r2SCAN+rVV10 gives SeF (space group P1) a K/G of 2.01, a longitudinal speed of sound of 2.31 km s⁻¹, a vt of 1.26 km s⁻¹, a Debye-averaged speed of sound of 1.41 km s⁻¹, a ΘD of 153 K and a minimum lattice thermal conductivity κ_min of 0.36 W/mK. DFT (r2SCAN) predicts that Sc4Rh2CuAu (space group R-3m, no. 166) (remark: metallic, and in good metals electrons carry most of the heat) has a K/G of 2.98, a longitudinal speed of sound of 4.86 km s⁻¹, a vt of 2.34 km s⁻¹, a Debye-averaged speed of sound of 2.63 km s⁻¹, a ΘD of 302 K and a minimum lattice thermal conductivity κ_min of 0.79 W/mK. DFT (r2SCAN) gives Y5In2Si (space group Pbam, no. 55) (remark: metallic, and in good metals electrons carry most of the heat) a K/G of 1.95, a longitudinal speed of sound of 3.99 km s⁻¹, a vt of 2.21 km s⁻¹, a Debye-averaged speed of sound of 2.46 km s⁻¹, a ΘD of 242 K and a minimum lattice thermal conductivity κ_min of 0.51 W/mK. DFT (r2SCAN) gives FeNiAl2 (space group P4/mmm, no. 123) (remark: metallic, and in good metals electrons carry most of the heat) a K/G of 1.38, a longitudinal speed of sound of 6.84 km s⁻¹, a vt of 4.16 km s⁻¹, a Debye-averaged speed of sound of 4.59 km s⁻¹, a ΘD of 599 K and a minimum lattice thermal conductivity κ_min of 1.6 W/mK. DFT (r2SCAN) predicts that Hf6ZnAs2 (space group P-62m, no. 189) (remark: metallic, and in good metals electrons carry most of the heat) has a K/G of 1.71, a longitudinal speed of sound of 4.46 km s⁻¹, a vt of 2.56 km s⁻¹, a Debye-averaged speed of sound of 2.84 km s⁻¹, a ΘD of 316 K and a minimum lattice thermal conductivity κ_min of 0.74 W/mK. DFT (r2SCAN) gives Y4Pd3Ge (space group Pmm2, no. 25) (remark: metallic, and in good metals electrons carry most of the heat) a K/G of 3.25, a longitudinal speed of sound of 4.25 km s⁻¹, a vt of 1.98 km s⁻¹, a Debye-averaged speed of sound of 2.23 km s⁻¹, a ΘD of 235 K and a minimum lattice thermal conductivity κ_min of 0.57 W/mK. DFT (r2SCAN) gives Y8RuZn2 (space group C2/m, no. 12) (remark: metallic, and in good metals electrons carry most of the heat) a K/G of 2.47, a longitudinal speed of sound of 3.97 km s⁻¹, a vt of 2.04 km s⁻¹, a Debye-averaged speed of sound of 2.28 km s⁻¹, a ΘD of 227 K and a minimum lattice thermal conductivity κ_min of 0.50 W/mK. DFT (r2SCAN) predicts that Ta2WIr (space group P4/mmm, no. 123) (remark: metallic, and in good metals electrons carry most of the heat) has a K/G of 2.48, a longitudinal speed of sound of 4.78 km s⁻¹, a vt of 2.45 km s⁻¹, a Debye-averaged speed of sound of 2.74 km s⁻¹, a ΘD of 321 K and a minimum lattice thermal conductivity κ_min of 0.83 W/mK. DFT (r2SCAN) gives ZrPdAu (space group I4mm, no. 107) (remark: metallic, and in good metals electrons carry most of the heat) a K/G of 2.70, a longitudinal speed of sound of 4.51 km s⁻¹, a vt of 2.24 km s⁻¹, a Debye-averaged speed of sound of 2.52 km s⁻¹, a ΘD of 287 K and a minimum lattice thermal conductivity κ_min of 0.73 W/mK. DFT (r2SCAN) gives BaTiP2S8 (space group P-3) a K/G of 1.40, a longitudinal speed of sound of 4.76 km s⁻¹, a vt of 2.88 km s⁻¹, a Debye-averaged speed of sound of 3.18 km s⁻¹, a ΘD of 337 K and a minimum lattice thermal conductivity κ_min of 0.74 W/mK. DFT (r2SCAN) gives PdAgZnIn (space group F-43m, no. 216) (remark: metallic, and in good metals electrons carry most of the heat) a K/G of 5.59, a longitudinal speed of sound of 3.87 km s⁻¹, a vt of 1.47 km s⁻¹, a Debye-averaged speed of sound of 1.67 km s⁻¹, a ΘD of 195 K and a minimum lattice thermal conductivity κ_min of 0.58 W/mK. DFT (r2SCAN) predicts that CoNi8Cu2 (space group C2/m) (remark: metallic, and in good metals electrons carry most of the heat) has a K/G of 2.23, a longitudinal speed of sound of 5.98 km s⁻¹, a vt of 3.17 km s⁻¹, a Debye-averaged speed of sound of 3.54 km s⁻¹, a ΘD of 478 K and a minimum lattice thermal conductivity κ_min of 1.4 W/mK. DFT (r2SCAN) gives IrSiS (space group P2_1, no. 4) a K/G of 1.59, a longitudinal speed of sound of 6.06 km s⁻¹, a vt of 3.54 km s⁻¹, a Debye-averaged speed of sound of 3.93 km s⁻¹, a ΘD of 466 K and a minimum lattice thermal conductivity κ_min of 1.2 W/mK. DFT (r2SCAN) predicts that Ca4InSnN2 (space group Amm2, no. 38) (remark: metallic, and in good metals electrons carry most of the heat) has a K/G of 1.42, a longitudinal speed of sound of 5.03 km s⁻¹, a vt of 3.03 km s⁻¹, a Debye-averaged speed of sound of 3.35 km s⁻¹, a ΘD of 358 K and a minimum lattice thermal conductivity κ_min of 0.79 W/mK. DFT (r2SCAN) predicts that Sr2CuSbS5 (space group Cmc2_1, no. 36) has a K/G of 2.10, a longitudinal speed of sound of 4.29 km s⁻¹, a vt of 2.32 km s⁻¹, a Debye-averaged speed of sound of 2.59 km s⁻¹, a ΘD of 270 K and a minimum lattice thermal conductivity κ_min of 0.61 W/mK. DFT (r2SCAN) predicts that triclinic cupric tungstate has a K/G of 2.06, a longitudinal speed of sound of 5.00 km s⁻¹, a vt of 2.72 km s⁻¹, a Debye-averaged speed of sound of 3.03 km s⁻¹, a ΘD of 404 K and a minimum lattice thermal conductivity κ_min of 1.2 W/mK. DFT (r2SCAN) predicts that trisodium orthoborate (space group P2_1/c, no. 14) has a K/G of 2.12, a longitudinal speed of sound of 6.06 km s⁻¹, a vt of 3.26 km s⁻¹, a Debye-averaged speed of sound of 3.64 km s⁻¹, a ΘD of 475 K and a minimum lattice thermal conductivity κ_min of 1.3 W/mK. DFT (r2SCAN) gives Hf3ZrP4 (space group P3m1, no. 156) (remark: metallic, and in good metals electrons carry most of the heat) a K/G of 1.68, a longitudinal speed of sound of 5.59 km s⁻¹, a vt of 3.22 km s⁻¹, a Debye-averaged speed of sound of 3.57 km s⁻¹, a ΘD of 405 K and a minimum lattice thermal conductivity κ_min of 0.97 W/mK. DFT (r2SCAN) gives TlC4O2F2 (space group P-1) a K/G of 2.78, a longitudinal speed of sound of 2.65 km s⁻¹, a vt of 1.31 km s⁻¹, a Debye-averaged speed of sound of 1.47 km s⁻¹, a ΘD of 184 K and a minimum lattice thermal conductivity κ_min of 0.52 W/mK. DFT (r2SCAN) gives CaRuPdGe2 (space group I-4m2, no. 119) (remark: metallic, and in good metals electrons carry most of the heat) a K/G of 1.81, a longitudinal speed of sound of 5.14 km s⁻¹, a vt of 2.90 km s⁻¹, a Debye-averaged speed of sound of 3.22 km s⁻¹, a ΘD of 365 K and a minimum lattice thermal conductivity κ_min of 0.88 W/mK. DFT (r2SCAN) gives Gd3ScO6 (space group Cmc2_1, no. 36) a K/G of 2.31, a longitudinal speed of sound of 5.55 km s⁻¹, a vt of 2.91 km s⁻¹, a Debye-averaged speed of sound of 3.25 km s⁻¹, a ΘD of 401 K and a minimum lattice thermal conductivity κ_min of 1.1 W/mK. r2SCAN+rVV10 predicts that Sr2Bi2S5 (space group P-3m1, no. 164) has a K/G of 1.64, a longitudinal speed of sound of 3.74 km s⁻¹, a vt of 2.17 km s⁻¹, a Debye-averaged speed of sound of 2.41 km s⁻¹, a ΘD of 240 K and a minimum lattice thermal conductivity κ_min of 0.50 W/mK. DFT (r2SCAN) gives Nd2US5 (space group Pnma, no. 62) a K/G of 1.86, a longitudinal speed of sound of 4.61 km s⁻¹, a vt of 2.58 km s⁻¹, a Debye-averaged speed of sound of 2.87 km s⁻¹, a ΘD of 301 K and a minimum lattice thermal conductivity κ_min of 0.67 W/mK. DFT (r2SCAN) predicts that Fe2Ni8Pd (space group C2/m, no. 12) (remark: metallic, and in good metals electrons carry most of the heat) has a K/G of 2.31, a longitudinal speed of sound of 5.91 km s⁻¹, a vt of 3.10 km s⁻¹, a Debye-averaged speed of sound of 3.46 km s⁻¹, a ΘD of 461 K and a minimum lattice thermal conductivity κ_min of 1.3 W/mK. DFT (r2SCAN) gives yttrium metaborate (space group Ibam, no. 72) a K/G of 2.42, a longitudinal speed of sound of 8.07 km s⁻¹, a vt of 4.17 km s⁻¹, a Debye-averaged speed of sound of 4.67 km s⁻¹, a ΘD of 649 K and a minimum lattice thermal conductivity κ_min of 2.0 W/mK. r2SCAN+rVV10 gives AuSb2S2 (space group P2_1/m, no. 11) (remark: metallic, and in good metals electrons carry most of the heat) a K/G of 2.32, a longitudinal speed of sound of 2.25 km s⁻¹, a vt of 1.18 km s⁻¹, a Debye-averaged speed of sound of 1.32 km s⁻¹, a ΘD of 132 K and a minimum lattice thermal conductivity κ_min of 0.29 W/mK. DFT (r2SCAN) predicts that SmRh2 (space group Fd-3m) (remark: metallic, and in good metals electrons carry most of the heat) has a K/G of 2.70, a longitudinal speed of sound of 4.69 km s⁻¹, a vt of 2.34 km s⁻¹, a Debye-averaged speed of sound of 2.62 km s⁻¹, a ΘD of 298 K and a minimum lattice thermal conductivity κ_min of 0.76 W/mK. DFT (r2SCAN) gives Ba2AuO3 (space group Cmcm, no. 63) a K/G of 2.23, a longitudinal speed of sound of 4.00 km s⁻¹, a vt of 2.12 km s⁻¹, a Debye-averaged speed of sound of 2.37 km s⁻¹, a ΘD of 266 K and a minimum lattice thermal conductivity κ_min of 0.65 W/mK. DFT (r2SCAN) gives Ti2Pt9Al (space group P4/mmm, no. 123) (remark: metallic, and in good metals electrons carry most of the heat) a K/G of 2.34, a longitudinal speed of sound of 4.79 km s⁻¹, a vt of 2.50 km s⁻¹, a Debye-averaged speed of sound of 2.80 km s⁻¹, a ΘD of 338 K and a minimum lattice thermal conductivity κ_min of 0.90 W/mK. DFT (r2SCAN) predicts that CsHf2(PO4)3 (space group R-3c) has a K/G of 2.06, a longitudinal speed of sound of 6.35 km s⁻¹, a vt of 3.45 km s⁻¹, a Debye-averaged speed of sound of 3.85 km s⁻¹, a ΘD of 468 K and a minimum lattice thermal conductivity κ_min of 1.2 W/mK. r2SCAN+U gives MnV3(PO4)6 (space group P1, no. 1) a K/G of 1.36, a longitudinal speed of sound of 6.54 km s⁻¹, a vt of 3.98 km s⁻¹, a Debye-averaged speed of sound of 4.40 km s⁻¹, a ΘD of 566 K and a minimum lattice thermal conductivity κ_min of 1.5 W/mK. DFT (r2SCAN) predicts that Mg2Nb2Ir3 (space group R-3m, no. 166) (remark: metallic, and in good metals electrons carry most of the heat) has a K/G of 2.18, a longitudinal speed of sound of 4.68 km s⁻¹, a vt of 2.50 km s⁻¹, a Debye-averaged speed of sound of 2.79 km s⁻¹, a ΘD of 319 K and a minimum lattice thermal conductivity κ_min of 0.79 W/mK.